DFT results

| compound | symmetry | case | method | result | expt. |
|---|---|---|---|---|---|
| cubic In2 O7 V2 | Fd-3m | - | r²SCAN+U | calculated density 6.18 g/cm³; energy above the lowest-energy combination of other phases 69 meV atom⁻¹ | - |
| tetragonal In1 Zn2 Zr1 | P4/mmm | - | r2SCAN | calculated density 7.72 g/cm³; energy above the lowest-energy combination of other phases -5 meV atom⁻¹; cohesion energy 3.12 eV per atom; electronic DOS g(E_F) 0.33 per eV per atom | - |
| tetragonal In2 Si1 Te1 | I-42d | - | r²SCAN+rVV10 | calculated density 5.08 g/cm³; energy above the lowest-energy combination of other phases 81 meV atom⁻¹; cohesion energy 3.29 eV per atom | - |
| hexagonal C3 Si1 Zr4 | P63/mmc | - | r2SCAN | calculated density 6.06 g/cm³; energy above the lowest-energy combination of other phases 54 meV atom⁻¹; cohesion energy 7.23 eV per atom; electronic DOS g(E_F) 0.24 per eV per atom | - |
| monoclinic Ba4 Cu1 | C2/m | - | r²SCAN+rVV10 | calculated density 3.80 g/cm³; energy above the lowest-energy combination of other phases 22 meV atom⁻¹; cohesion energy 2.59 eV per atom; electronic DOS g(E_F) 0.97 per eV per atom | - |
| ZrCu5Al7 | Imm2 | - | r2SCAN | calculated density 5.40 g/cm³; energy above the lowest-energy combination of other phases 2 meV atom⁻¹; cohesion energy 4.22 eV per atom; electronic DOS g(E_F) 0.22 per eV per atom | - |
| Sc15SnGe32 | Cm | - | r2SCAN | calculated density 5.76 g/cm³; energy above the lowest-energy combination of other phases 69 meV atom⁻¹; cohesion energy 4.40 eV per atom; electronic DOS g(E_F) 0.42 per eV per atom | - |
| monoclinic Ba2 Li3 N4 Ta1 | C2/c | - | r²SCAN+rVV10 | calculated density 5.81 g/cm³; energy above the lowest-energy combination of other phases -14 meV atom⁻¹; cohesion energy 4.76 eV per atom | - |
| monoclinic K1 Nb1 Nd2 O6 | C2/m | - | r2SCAN | calculated density 5.67 g/cm³; energy above the lowest-energy combination of other phases -28 meV atom⁻¹ | - |
| tetragonal Fe2 Ge2 Th1 | I4/mmm | spin-paired calculation | r2SCAN | calculated density 9.83 g/cm³; cohesion energy 4.90 eV per atom; electronic DOS g(E_F) 0.671 per eV per atom | - |
| cubic Ge2 Ni6 Y3 | Im-3m | - | r2SCAN | calculated density 7.42 g/cm³; energy above the lowest-energy combination of other phases 36 meV atom⁻¹; cohesion energy 4.93 eV per atom; electronic DOS g(E_F) 0.30 per eV per atom | - |
| rhombohedral Co2 Fe1 Sc1 | R-3m | - | r2SCAN | calculated density 6.69 g/cm³; energy above the lowest-energy combination of other phases 41 meV atom⁻¹; cohesion energy 4.75 eV per atom; electronic DOS g(E_F) 0.65 per eV per atom | - |
| YZr3N4 | Pm-3m | - | r2SCAN | calculated density 6.90 g/cm³; energy above the lowest-energy combination of other phases 51 meV atom⁻¹; cohesion energy 6.95 eV per atom; electronic DOS g(E_F) 0.28 per eV per atom | - |
| rhombohedral Mn3 Ni2 O8 | R-3m | - | r²SCAN+U | calculated density 4.88 g/cm³; energy above the lowest-energy combination of other phases 51 meV atom⁻¹ | - |
| NaCSO3F3 | R-3 | - | r²SCAN+rVV10 | calculated density 2.35 g/cm³; energy above the lowest-energy combination of other phases 133 meV atom⁻¹; cohesion energy 4.32 eV per atom | - |
| rhombohedral F6 Sn1 Zr1 | R-3 | - | r2SCAN | calculated density 3.23 g/cm³; energy above the lowest-energy combination of other phases 80 meV atom⁻¹; cohesion energy 5.11 eV per atom | F6 Sn1 Zr1 (phase not stated): density 4.21 g/cm³ (298 K) |
| rhombohedral Br2 Mg1 | R-3m | - | r²SCAN+rVV10 | calculated density 3.84 g/cm³; energy above the lowest-energy combination of other phases -928 meV atom⁻¹; cohesion energy 3.30 eV per atom | Br2 Mg1 (P-3m1): density 3720 kg/m³ (298 K), cohesive energy 222.9 kcal/mol |
| rhombohedral Mo2 Nb2 W3 | R-3m | - | r2SCAN | calculated density 13.52 g/cm³; energy above the lowest-energy combination of other phases 1 meV atom⁻¹; cohesion energy 6.95 eV per atom; electronic DOS g(E_F) 0.43 per eV per atom | - |
| Mg3In5 | Cmmm | - | r2SCAN | calculated density 5.72 g/cm³; energy above the lowest-energy combination of other phases 13 meV atom⁻¹; cohesion energy 2.24 eV per atom; electronic DOS g(E_F) 0.38 per eV per atom | - |
| trigonal Hf1 S1 Te1 | P-3m1 | - | rev-vdW-DF2 | calculated density 7.17 g/cm³; energy above the lowest-energy combination of other phases 15 meV atom⁻¹; electronic DOS g(E_F) 0.20 per eV per atom | - |
| monoclinic Cs1 Mo2 O8 Y1 | P2/c | - | r2SCAN | calculated density 4.63 g/cm³; energy above the lowest-energy combination of other phases -44 meV atom⁻¹; cohesion energy 5.88 eV per atom | - |
| Tm2(CN2)3 | C2/m | - | r2SCAN | calculated density 5.69 g/cm³; energy above the lowest-energy combination of other phases 6 meV atom⁻¹ | - |
| tetragonal Ba1 O2 Sc2 | I4/mmm | - | r²SCAN+rVV10 | calculated density 3.56 g/cm³; energy above the lowest-energy combination of other phases 154 meV atom⁻¹; cohesion energy 5.73 eV per atom; electronic DOS g(E_F) 0.34 per eV per atom | - |
| monoclinic Ag1 Mo2 O8 Tm1 | P2/c | - | r2SCAN | calculated density 6.65 g/cm³; energy above the lowest-energy combination of other phases 8 meV atom⁻¹ | - |